1. RhMg2 (I4/mmm): r2SCAN + Boltzmann transport (remark: this method missed its lab check) electron mean free path at 295 K, as ρλ over the phonon-limited resistivity (along a) 22.0 nm, electron mean free path at 295 K, as ρλ over the phonon-limited resistivity (along c) 22.3 nm, current-weighted electron mean free path at 295 K (along a) 23.4 nm, current-weighted electron mean free path at 295 K (along c) 23.5 nm
2. Mo(110), with half a layer of O in threefold hollows (2×1), surface Mo atom (bonded to O and 10 Mo, and to O of the adsorbate; 1.2 Å below the adsorbate-free surface's top heavy atom; one of 2 alike) beside reacted MeSO3H (split into CH3O3S (on Mo) and H (on O)), coverage 0.89 per nm²: PBEsol ΔSCF on r2SCAN+rVV10 geometries (remark: its lab check passed, but had no case like this; other products may be lower) core-level Mo 3d5/2 binding energy (from the Fermi level, calibrated to one measured line) 228.03 eV, core-level Mo 3d5/2 binding-energy shift (relative to the substrate's own line) 0.13 eV
3. amorphous multicomponent oxide with In, Ga and Zn cations in a mole ratio of 10:1:1, O atom (bonded to 3 In and 1 Zn; 3.34 Å from the defect) at an O vacancy (charge 0; the missing O was bonded to 4 In; nearest metals In at 1.9 Å, In at 2.1 Å, In at 2.3 Å, In at 2.3 Å and In at 3.4 Å): HSE06 on r2SCAN geometries (remark: such values missed their lab check; a learned potential made the glass) quadrupole coupling C_Q of ¹⁷O 2.51 MHz
4. Y-doped monoclinic Hf0.5Zr0.5O2 (P21/c) with 6.25% of cation sites doped, charge-compensating O vacancies on 1.56% of O sites and uncompensated O vacancies on a further 1.56%, zero stress, one Hf15Zr15Y2O62 special quasirandom structure (SQS): DFT (LDA) (remark: not checked against measurements; only r2SCAN+rVV10 found the lowest electronic state) calculated band gap (counting any defect levels) 0.71 eV
5. the reaction NbCp(CO)4* → NbCp(CO)3* + CO* on Si-terminated NbSi2(10-12): harmonic transition-state theory on rev-vdW-DF2 (remark: this method missed its lab check on barriers; the surface itself rearranges) log10 of the backward rate constant in s⁻¹ (300 °C, per site at unit coverages) -2.2
6. amorphous HfO2 with 6.7 OH per nm², reaction [C2H2N3]* + Hf(NMe2)4 → NMe2* + [C2H2N3]Hf(NMe2)3* (Hf(NMe2)4 = tetrakis(dimethylamido)hafnium) at a full inhibitor layer of 1,2,4-triazole (bound by triazole + OH* → C2H2N3* + H2O; 4.2 per nm²), 1.19 nm² cell: ωB97M-V//r2SCAN+rVV10 (remark: not checked against measurements; an unconfirmed saddle; one patch of a glass that a learned potential made) transition-state energy (relative to the separated reactants) -0.26 eV, activation barrier (from the adsorbed state) 1.20 eV
7. polar Pca2₁ phase of ZrO2 with 3.12 cat.% Mg and compensating vacancies on 1.56% of O sites, (111)-oriented film at -2% epitaxial strain, biaxial, one Zr31MgO63 special quasirandom structure, uniform switching through the t-phase: HSE06 on r2SCAN+rVV10 geometries (remark: not checked against measurements; probably an upper bound) switching barrier 24.1 meV per formula unit
8. oxygen vacancy near the a-Al2O3/a-InGaZn4O7 interface, 0.1 Å into the amorphous Al2O3 from interface 1, total charge +2, reaction: H in the O vacancy + H on a nearby anion → the vacancy + H2: HISS (remark: one path at one site in one model; an end point may not be fully relaxed; more than one step, with one saddle converged; not checked against measurements) reverse barrier 0.28 eV
9. 5-layer stack of WS2 in AbA CaC AcA BaB AbA stacking, stacking listed bottom to top, anions in uppercase: rev-vdW-DF2 with spin-orbit coupling (remark: not checked against measurements) conduction band minimum relative to the vacuum above (at 0.53 of the way from Γ to K) -4.337 eV, share of the conduction band minimum on layer 1 from the bottom 1 %, share of the conduction band minimum on layer 2 from the bottom 7 %, share of the conduction band minimum on layer 3 from the bottom 31 %, share of the conduction band minimum on layer 4 from the bottom 50 %, share of the conduction band minimum on layer 5 from the bottom 11 %
10. Si(100)-(2×1):H with one H per dimer Si, ordered monolayer of the alkene C8H7F9 (Si-H* + R-CH=CH2 → Si-CH2CH2R*, R = 1H,1H,2H,2H-perfluorohexyl), molecular coverage 2.26 nm⁻², 2 per periodic cell: rev-vdW-DF2 (remark: this kind of calculation missed its lab check; such tilts were far too large) mean tilt of the tails from the surface normal 63 degrees
11. diffusion of the Al vacancy along the coincidence interface of NiAl(110) with Si-terminated 3C-SiC(111), 10:14 heterointerface supercell, azimuthal angle 10.9°, misfit strain of 1.4% and -0.6% accommodated in SiC: DFT (r2SCAN) (remark: this method missed its lab check; an idealized interface) segregation energy from the same defect in bulk NiAl (negative if bound) -0.56 eV
12. vacuum-separated Hf0.5Zr0.5O2 (101) slab containing 5 cation planes and constructed from the tetragonal structure (space group P42/nmc), indices in the a, b, c = 3.6, 3.6, 5.2 Å setting, Hf/Zr alternating plane by plane, after adsorption of 5 H2O per side per 45 Å² cell: one-shot HSE06 on r2SCAN+rVV10 orbitals and geometries (remark: not checked against measurements; some molecules are loosely bound and turn easily; sensitive to the arrangement of H) change in ionisation energy from the bare film (from the bulk band edge, mean of both faces) -1.82 eV
13. polar orthorhombic (Pca21) ZrO2 with uncompensated vacancies on 3.12% of the O sites, stress-free, Zr32O62 cell: r2SCAN+rVV10 volume per cation site 33.77 Å³, mean polar displacement of the anions from their fluorite sites 0.307 Å
14. Fe_W–V_Se complex in free-standing monolayer 2H-WSe2: r2SCAN+rVV10 (remark: not checked against measurements) binding energy (positive if they attract) (between neutral defects) 1.05 eV
15. F_N in the TiN(001)/m-ZrO2(010)/TiN(001) stack with 5.5 excess O per nm², at interface 1, in the electrode monolayer next to the oxide, with 5 Ti–defect bonds, 9.2×10¹³ cm⁻²: DFT (r2SCAN) (remark: one site in one model) length of the F atom's shortest bond, to Ti 2.18 Å, Bader charge of the F atom -0.86 e
16. one Ru adatom on 0.25 ML I/Cu(100): DFT-PBEsol (remark: not checked against measurements; the added element's arrangement is assumed) hopping diffusion barrier in the easiest direction 0.925 eV
17. gas-phase reaction Ga(NMe2)3 + H2O → Ga(NMe2)2(OH) + HNMe2: PBE0-D3(BJ) (remark: not checked against measurements) reaction enthalpy at 298 K -21.6 kJ/mol, reaction entropy at 298 K and 1 bar 41 J/(mol K)
18. fluorine incorporated in place of oxygen in an amorphous oxide of In, Ga and Zn in the atomic ratio 1:2:1: DFT (r2SCAN) (remark: a learned potential made the glass; not checked against measurements; the sites that gave a value needn't be typical) standard deviation over sites of the reaction energy of filling the O vacancy (from ½F2, charge 0 when empty and +1 when filled, Fermi level at the conduction band minimum) 0.39 eV, standard deviation over sites of the reaction energy of filling the O vacancy (from ½F2, charge +2 when empty and +1 when filled, Fermi level at the conduction band minimum) 0.42 eV
19. one H atom on free-standing graphene with a six-atom hole (one ring): HSE06-D3(BJ) on r2SCAN+rVV10 geometries (remark: barely checked against measurements) binding energy (at its deepest site, against the free atom, positive if bound) 5.03 eV, energy relative to ½ H2 (at its deepest site) -2.77 eV, energy relative to an adatom on the pristine sheet (at its deepest site) -4.26 eV
20. otherwise hydrogen-covered Si0.5Ge0.5(001)-(2×1) surface, reaction SiHCl3(g) → SiHCl2* + Cl* (dissociative adsorption) at the two atoms of one dimer (bare Si and bare Si), 2.46 nm² supercell: transition-state theory on rev-vdW-DF2//r2SCAN+rVV10 (remark: r2SCAN+rVV10 missed its lab check on barriers; one random arrangement of the alloy) log10 of the rate of crossing the barrier in s⁻¹ (from the gas at 1 Torr, per free site, 400 °C) 1.5, log10 of the rate of crossing the barrier in s⁻¹ (from the gas at 1 Torr, per free site, 600 °C) 1.5, log10 of the rate of crossing the barrier in s⁻¹ (from the gas at 1 Torr, per free site, 800 °C) 1.5, log10 of the rate of crossing the barrier in s⁻¹ (from the gas at 1 Torr, per free site, 1000 °C) 1.6, log10 of the rate constant of crossing the barrier in s⁻¹ (from the adsorbed state, 400 °C) 9.8, log10 of the rate constant of crossing the barrier in s⁻¹ (from the adsorbed state, 600 °C) 10.2
21. bulk solid phase of ZnO (P63mc), etch reaction ZnO(s) + 2 HCOOH(g) → Zn(HCOO)2(g) + H2O(g): rev-vdW-DF2//r2SCAN+rVV10 (remark: only r2SCAN+rVV10 has a lab check's verdict) overall reaction energy per atom removed 0.74 eV
22. process CHBr(g) + e⁻ → CH(g) + Br⁺(g) + 2e⁻: PBE0-D3(BJ)//ωB97X-D3(BJ) (remark: a ground state's spin is unsure) thermochemical threshold energy at 0 K 15.19 eV
23. 2-atom Ni cluster on bare NiSi(010), in the setting Pnma, whose b is the shortest axis, energetically lowest form found, including reactive binding to the surface: r2SCAN+rVV10 (remark: may include a change of the surface itself; it reacts with the surface, and a lower structure may well be missing; the thin slab distorts; the surface is metastable, as it has a lower form) shortest Ni-Ni distance within the cluster 2.89 Å, shortest distance to a surface Si atom 2.20 Å, net Bader charge on the cluster -0.69 e, net Hirshfeld spin moment on the cluster 0.0 μB, adhesion energy against the free cluster frozen in this shape (positive if bound) 9.48 eV
24. Ru6Nb7B8 (P6/m), DFT-r2SCAN optimised crystal structure: HSE06 + Boltzmann transport with a constant mean free path (remark: not checked against measurements) transverse orbital magnetoresistance Δρ/ρ (averaged over three axes, with field times mean free path at 100 T nm) 3.1 %, transverse orbital magnetoresistance Δρ/ρ (averaged over three axes, with field times mean free path at 1000 T nm) 83 %, longitudinal orbital magnetoresistance Δρ/ρ (averaged over three axes, with field times mean free path at 100 T nm) 1.2 %, longitudinal orbital magnetoresistance Δρ/ρ (averaged over three axes, with field times mean free path at 1000 T nm) 22 %